Within DFT-r2SCAN, CaFeOSe (space group Pnma) is found to have a phonon cutoff frequency of 613 cm⁻¹, a frequency of the highest longitudinal optical (LO) mode at the Γ point of 613 cm⁻¹, a first moment of the normalized phonon density of states of 229 cm⁻¹, a θD (from mean phonon frequency) of 439 K, a widest gap in the phonon density of states of 48 cm⁻¹ and an E_ZPE of 42.5 meV/atom. Within DFT-r2SCAN, RhSi2O(PO4)3 (space group P321) is found to have a phonon cutoff frequency of 1289 cm⁻¹, a frequency of the highest longitudinal optical (LO) mode at the Γ point of 1289 cm⁻¹, a first moment of the normalized phonon density of states of 555 cm⁻¹, a θD (from mean phonon frequency) of 1064 K, a widest gap in the phonon density of states of 174 cm⁻¹ and an E_ZPE of 103.1 meV/atom. Within r²SCAN+rVV10, Ba1 P2 Sr1 Zn1 (space group Cmc21) is found to have a phonon cutoff frequency of 298 cm⁻¹, a frequency of the highest longitudinal optical (LO) mode at the Γ point of 298 cm⁻¹, a first moment of the normalized phonon density of states of 158 cm⁻¹, a θD (from mean phonon frequency) of 303 K, a widest gap in the phonon density of states of 11 cm⁻¹ and an E_ZPE of 29.4 meV/atom. N11 Si6 Sm3 (space group P4bm) was studied in DFT-r2SCAN, where its phonon cutoff frequency equals 1201 cm⁻¹, its frequency of the highest longitudinal optical (LO) mode at the Γ point equals 1201 cm⁻¹, its first moment of the normalized phonon density of states equals 518 cm⁻¹, its θD (from mean phonon frequency) equals 993 K, its widest gap in the phonon density of states equals 98 cm⁻¹ and its E_ZPE equals 96.3 meV/atom. Within DFT-r2SCAN, SrCu2F11 (space group I4/mcm) (remark: has imaginary modes; may be too low, without LO-TO splitting) is found to have a phonon cutoff frequency of 728 cm⁻¹. antifluorite sodium monosulfide was studied in DFT-r2SCAN, where its phonon cutoff frequency equals 296 cm⁻¹, its frequency of the highest longitudinal optical (LO) mode at the Γ point equals 296 cm⁻¹, its first moment of the normalized phonon density of states equals 175 cm⁻¹, its θD (from mean phonon frequency) equals 336 K, its widest gap in the phonon density of states equals 0 cm⁻¹ and its E_ZPE equals 32.6 meV/atom. Within r²SCAN+U+rVV10, NiRh2F12 (space group P-1) is found to have a phonon cutoff frequency of 718 cm⁻¹, a first moment of the normalized phonon density of states of 316 cm⁻¹, a θD (from mean phonon frequency) of 607 K, a widest gap in the phonon density of states of 79 cm⁻¹, an E_ZPE of 58.8 meV/atom and a specific heat at constant volume at 298 K of 0.609 J/g·K. C1 N2 O2 Yb2 (space group P-3m1) was studied in DFT-r2SCAN, where its phonon cutoff frequency equals 2217 cm⁻¹, its frequency of the highest longitudinal optical (LO) mode at the Γ point equals 2217 cm⁻¹, its first moment of the normalized phonon density of states equals 449 cm⁻¹, its θD (from mean phonon frequency) equals 862 K, its widest gap in the phonon density of states equals 714 cm⁻¹ and its E_ZPE equals 83.6 meV/atom. Within DFT-r2SCAN, Ba3 F10 Zr1 (space group Cmcm) is found to have a phonon cutoff frequency of 548 cm⁻¹, a frequency of the highest longitudinal optical (LO) mode at the Γ point of 548 cm⁻¹, a first moment of the normalized phonon density of states of 229 cm⁻¹, a θD (from mean phonon frequency) of 440 K, a widest gap in the phonon density of states of 0 cm⁻¹ and an E_ZPE of 42.6 meV/atom. Within r²SCAN+U, Mn1 O4 Sn1 (space group I-4m2) (remark: may be too low, without LO-TO splitting) is found to have a phonon cutoff frequency of 810 cm⁻¹. groatite (NaCaMn2(HPO4)2(PO4)) was studied in r²SCAN+U, where its phonon cutoff frequency equals 2730 cm⁻¹, its frequency of the highest longitudinal optical (LO) mode at the Γ point equals 2730 cm⁻¹, its first moment of the normalized phonon density of states equals 559 cm⁻¹, its θD (from mean phonon frequency) equals 1073 K, its widest gap in the phonon density of states equals 1125 cm⁻¹ and its E_ZPE equals 104.0 meV/atom. alpha-zirconium (space group P63/mmc) was studied in DFT-r2SCAN, where its phonon cutoff frequency equals 206 cm⁻¹, its first moment of the normalized phonon density of states equals 131 cm⁻¹, its θD (from mean phonon frequency) equals 252 K, its widest gap in the phonon density of states equals 0 cm⁻¹, its E_ZPE equals 24.4 meV/atom and its specific heat at constant volume at 298 K equals 0.264 J/g·K. When Zr (P63/mmc) is measured, the Debye temperature is 291 K (low-temperature value).